First-principles data

- gaseous MoCl4I, name: tetrachloroiodomolybdenum: binary-encounter-Bethe (BEB) theory on Hartree-Fock orbitals with an ωB97M-V threshold (remark: not checked against measurements; its ionization threshold is unsure; Hartree-Fock's electronic state may differ from DFT's) total electron-impact ionization cross section at 70 eV 20.3 Å², total electron-impact ionization cross section at 100 eV 19.5 Å², total electron-impact ionization cross section at 200 eV 15.1 Å², total electron-impact ionization cross section at 500 eV 8.66 Å², total electron-impact ionization cross section at 1000 eV 5.21 Å²
- gaseous AlCl(PH3), name: chloro(phosphine)aluminium: binary-encounter-Bethe (BEB) theory on Hartree-Fock orbitals with an ωB97M-V threshold (remark: not checked against measurements) total electron-impact ionization cross section at 70 eV 11.6 Å², total electron-impact ionization cross section at 100 eV 10.7 Å², total electron-impact ionization cross section at 200 eV 7.81 Å², total electron-impact ionization cross section at 500 eV 4.31 Å², total electron-impact ionization cross section at 1000 eV 2.54 Å²
- gaseous NsBu2, name: di-sec-butylaminyl radical: binary-encounter-Bethe (BEB) theory on Hartree-Fock orbitals with an ωB97M-V threshold (remark: not checked against measurements) total electron-impact ionization cross section at 70 eV 22.6 Å², total electron-impact ionization cross section at 100 eV 22.1 Å², total electron-impact ionization cross section at 200 eV 17.7 Å², total electron-impact ionization cross section at 500 eV 10.4 Å², total electron-impact ionization cross section at 1000 eV 6.29 Å²
- gaseous In(CF3)2, name: bis(trifluoromethyl)indium: binary-encounter-Bethe (BEB) theory on Hartree-Fock orbitals with an ωB97M-V threshold (remark: not checked against measurements) total electron-impact ionization cross section at 70 eV 10.9 Å², total electron-impact ionization cross section at 100 eV 11.8 Å², total electron-impact ionization cross section at 200 eV 11.1 Å², total electron-impact ionization cross section at 500 eV 7.46 Å², total electron-impact ionization cross section at 1000 eV 4.80 Å²
- gaseous PMe2(iPr), name: isopropyldimethylphosphine: binary-encounter-Bethe (BEB) theory on Hartree-Fock orbitals with an ωB97M-V threshold (remark: not checked against measurements) total electron-impact ionization cross section at 70 eV 17.6 Å², total electron-impact ionization cross section at 100 eV 17.0 Å², total electron-impact ionization cross section at 200 eV 13.2 Å², total electron-impact ionization cross section at 500 eV 7.60 Å², total electron-impact ionization cross section at 1000 eV 4.57 Å²
- gaseous HfCl3(NiPr2), name: trichloro(diisopropylamido)hafnium: binary-encounter-Bethe (BEB) theory on Hartree-Fock orbitals with an ωB97M-V threshold (remark: not checked against measurements; Hartree-Fock's electronic state may differ from DFT's) total electron-impact ionization cross section at 70 eV 29.4 Å², total electron-impact ionization cross section at 100 eV 28.7 Å², total electron-impact ionization cross section at 200 eV 22.8 Å², total electron-impact ionization cross section at 500 eV 13.4 Å², total electron-impact ionization cross section at 1000 eV 8.08 Å²
- gaseous B(vinyl), name: vinylboron: binary-encounter-Bethe (BEB) theory on Hartree-Fock orbitals with an ωB97M-V threshold (remark: not checked against measurements) total electron-impact ionization cross section at 70 eV 7.00 Å², total electron-impact ionization cross section at 100 eV 6.67 Å², total electron-impact ionization cross section at 200 eV 5.14 Å², total electron-impact ionization cross section at 500 eV 2.95 Å², total electron-impact ionization cross section at 1000 eV 1.78 Å²
- gaseous GeMeBr, name: bromo(methyl)germanium: binary-encounter-Bethe (BEB) theory on Hartree-Fock orbitals with an ωB97M-V threshold (remark: not checked against measurements) total electron-impact ionization cross section at 70 eV 10.8 Å², total electron-impact ionization cross section at 100 eV 10.0 Å², total electron-impact ionization cross section at 200 eV 7.45 Å², total electron-impact ionization cross section at 500 eV 4.15 Å², total electron-impact ionization cross section at 1000 eV 2.47 Å²
- gaseous SiMe(SH), name: methyl(sulfanyl)silicon: binary-encounter-Bethe (BEB) theory on Hartree-Fock orbitals with an ωB97M-V threshold (remark: not checked against measurements) total electron-impact ionization cross section at 70 eV 10.6 Å², total electron-impact ionization cross section at 100 eV 9.86 Å², total electron-impact ionization cross section at 200 eV 7.35 Å², total electron-impact ionization cross section at 500 eV 4.10 Å², total electron-impact ionization cross section at 1000 eV 2.44 Å²
- gaseous SiOI, name: iodooxosilicon: binary-encounter-Bethe (BEB) theory on Hartree-Fock orbitals with an ωB97M-V threshold (remark: not checked against measurements) total electron-impact ionization cross section at 70 eV 8.92 Å², total electron-impact ionization cross section at 100 eV 8.46 Å², total electron-impact ionization cross section at 200 eV 6.49 Å², total electron-impact ionization cross section at 500 eV 3.71 Å², total electron-impact ionization cross section at 1000 eV 2.22 Å²
- gaseous Fe(CO)(NO)2, name: carbonyldinitrosyliron: binary-encounter-Bethe (BEB) theory on Hartree-Fock orbitals with an ωB97M-V threshold (remark: not checked against measurements; its ionization threshold is unsure; Hartree-Fock's electronic state may differ from DFT's; spin-contaminated) total electron-impact ionization cross section at 70 eV 9.95 Å², total electron-impact ionization cross section at 100 eV 10.5 Å², total electron-impact ionization cross section at 200 eV 9.39 Å², total electron-impact ionization cross section at 500 eV 6.14 Å², total electron-impact ionization cross section at 1000 eV 3.90 Å²
- gaseous VO(NH2)3, name: triamidooxovanadium: binary-encounter-Bethe (BEB) theory on Hartree-Fock orbitals with an ωB97M-V threshold (remark: not checked against measurements; Hartree-Fock's electronic state may differ from DFT's) total electron-impact ionization cross section at 70 eV 11.9 Å², total electron-impact ionization cross section at 100 eV 12.0 Å², total electron-impact ionization cross section at 200 eV 10.0 Å², total electron-impact ionization cross section at 500 eV 6.15 Å², total electron-impact ionization cross section at 1000 eV 3.80 Å²
- gaseous Pt(PF3)2, name: bis(trifluorophosphine)platinum: binary-encounter-Bethe (BEB) theory on Hartree-Fock orbitals with an ωB97M-V threshold (remark: not checked against measurements; Hartree-Fock's electronic state may differ from DFT's) total electron-impact ionization cross section at 70 eV 15.1 Å², total electron-impact ionization cross section at 100 eV 15.8 Å², total electron-impact ionization cross section at 200 eV 14.0 Å², total electron-impact ionization cross section at 500 eV 9.03 Å², total electron-impact ionization cross section at 1000 eV 5.70 Å²
- gaseous CoF(CO)2, name: dicarbonylfluorocobalt: binary-encounter-Bethe (BEB) theory on Hartree-Fock orbitals with an ωB97M-V threshold (remark: not checked against measurements; Hartree-Fock's electronic state may differ from DFT's) total electron-impact ionization cross section at 70 eV 7.78 Å², total electron-impact ionization cross section at 100 eV 8.35 Å², total electron-impact ionization cross section at 200 eV 7.75 Å², total electron-impact ionization cross section at 500 eV 5.23 Å², total electron-impact ionization cross section at 1000 eV 3.37 Å²
- gaseous BiH3, name: bismuth trihydride: binary-encounter-Bethe (BEB) theory on Hartree-Fock orbitals with an ωB97M-V threshold (remark: not checked against measurements) total electron-impact ionization cross section at 70 eV 6.16 Å², total electron-impact ionization cross section at 100 eV 5.56 Å², total electron-impact ionization cross section at 200 eV 3.96 Å², total electron-impact ionization cross section at 500 eV 2.14 Å², total electron-impact ionization cross section at 1000 eV 1.25 Å²
- gaseous IrBr2, name: iridium dibromide: binary-encounter-Bethe (BEB) theory on Hartree-Fock orbitals with an ωB97M-V threshold (remark: not checked against measurements; Hartree-Fock's electronic state may differ from DFT's) total electron-impact ionization cross section at 70 eV 12.4 Å², total electron-impact ionization cross section at 100 eV 11.8 Å², total electron-impact ionization cross section at 200 eV 9.18 Å², total electron-impact ionization cross section at 500 eV 5.32 Å², total electron-impact ionization cross section at 1000 eV 3.21 Å²